Calculated properties

Within r2SCAN+U+rVV10, KAg2MoCl8 in P-1 is found to have a ΔEf of -1.0 eV/atom.
Within r2SCAN, Ti3Fe2Ag in P4/mmm is found to have a ΔEf of -0.1 eV/atom.
1T-lithium vanadium disulfide was studied in r2SCAN, where its CIE 1976 lightness equals 58, its a* coordinate in CIELAB color space equals -1, its b* equals -4 and its CIELAB chroma C* equals 4.
Within r2SCAN, Ca4Ag2Ga in R-3m is found to have an interband imaginary permittivity ε″ at 0.5 eV of 60, an interband imaginary permittivity ε″ at 0.75 eV of 48, an interband imaginary permittivity ε″ at 1 eV of 54, an interband imaginary permittivity ε″ at 1.25 eV of 32, an interband imaginary permittivity ε″ at 1.5 eV of 18 and an interband imaginary permittivity ε″ at 2 eV of 6.5.
C9H14N2O6 in P21 was studied in r2SCAN+rVV10, where its mean C Bader volume equals 7.8 Å³, its mean H Bader volume equals 4.6 Å³, its mean O Bader volume equals 16.3 Å³ and its mean N Bader volume equals 12.6 Å³.
dipotassium hexafluorostannate (K2SnF6) in P-3m1 was studied in r2SCAN, where its energy spacing of the two uppermost valence bands equals 0.00 eV.
Cs4La3PuTe8 in R-3m was studied in r2SCAN+rVV10, where its ΔEf equals -1.7 eV/atom.
Within HSE06, DyTa7O19 in P-6c2 (remark: 4f levels left out) is found to have a calculated minimum direct band gap of 4.84 eV, a calculated Eg^SOC of 4.64 eV and a calculated smallest direct gap including spin–orbit coupling (SOC) of 4.71 eV.
Ti2NbPtN in P4/mmm was studied in r2SCAN, where its Re(ε) at 633 nm equals 0.64 and its imaginary dielectric function ε2(633 nm) equals 24.
Within r2SCAN+rVV10, K6InP3 in P1 is found to have a centroid of the occupied P 3p PDOS (E_VBM = 0) of -0.68 eV.
ScZrCo2 in P4/mmm was studied in r2SCAN, where its magnitude of CQ(Zr) equals 3.23 MHz, its highest NQR transition frequency for Zr equals 0.969 MHz, its electric field gradient Vzz at Co equals -0.44 ×10²¹ V/m², its asymmetry parameter of the electric field gradient at Co equals 0.33, its magnitude of CQ(Co) equals 4.51 MHz and its highest NQR transition frequency for Co equals 0.955 MHz.
Within HSE06, Ba3Cu3Sc4O12 in I4/mcm is found to have a calculated band gap of 3.0 eV.
Within r2SCAN, SrPdPtAl5 in Imm2 is found to have a CIE 1976 lightness of 78, an a* coordinate in CIELAB color space of 2, a b* of -3 and a CIELAB chroma C* of 3.
K4UNp3S8 in R-3m was studied in r2SCAN+rVV10, where its PDOS(EF) of uranium 6d orbitals per eV per atom of U equals 0.020, its PDOS(EF) of uranium 5f orbitals per eV per atom of U equals 0.59, its PDOS(EF) of neptunium 6d orbitals per eV per atom of Np equals 0.021, its PDOS(EF) of neptunium 5f orbitals per eV per atom of Np equals 0.022 and its PDOS(EF) of sulfur 3p orbitals per eV per atom of S equals 0.008.
Within r2SCAN, PtTi3Te6 in R-3 is found to have a calculated band gap of 0.0 eV.
Within r2SCAN, YIr2Ga5 in Immm is found to have a V/N of 18 Å³ per atom.
Ca3Au7Sn4 in Imm2 was studied in r2SCAN, where its resistivity × MFP, worst axis equals 29.0 ×10⁻¹⁶ Ω m².
Within r2SCAN, NbAl in P21/m is found to have a ΔEf of -0.3 eV/atom.
ScZrPTe in R3m was studied in r2SCAN, where its ωp equals 1.24 eV, its root-mean-square Fermi velocity equals 2.92 ×10⁵ m/s, its resistivity–mean free path product (ρλ) equals 100 ×10⁻¹⁶ Ω m², its smallest principal plasma frequency equals 0.99 eV, its largest intraband plasma frequency equals 1.36 eV and its resistivity–mean free path product along the best axis equals 86.2 ×10⁻¹⁶ Ω m².
C14H28Cu2O20 in P-1 was studied in r2SCAN+rVV10, where its elastic constant C24 equals -3.6 GPa, its elastic constant C25 equals 2.9 GPa, its elastic constant C26 equals 5.1 GPa, its elastic constant C34 equals -7.4 GPa, its elastic constant C35 equals 6.5 GPa and its elastic constant C36 equals -1.9 GPa.
Sr3Pd4Ge4 in I-43m was studied in r2SCAN, where its magnitude of CQ(Pd) equals 18.3 MHz, its highest NQR transition frequency for Pd equals 5.49 MHz, its electric field gradient Vzz at Ge equals -7.70 ×10²¹ V/m², its asymmetry parameter of the electric field gradient at Ge equals 0.00, its magnitude of CQ(Ge) equals 36.5 MHz and its highest NQR transition frequency for Ge equals 6.08 MHz.
Within r2SCAN+rVV10, UHIBr in R3m is found to have an E(VB) − E(VB−1) in the spin channel of the valence-band maximum of 0.00 eV.
KIrZnH6 in P312 was studied in r2SCAN, where its electron eff. mass (ab plane) equals 0.80 m_0 and its effective electron mass in the c direction equals 0.95 m_0.
Within r2SCAN, Ba6RhAg2 in P21/c is found to have a ΔEf of -0.2 eV/atom.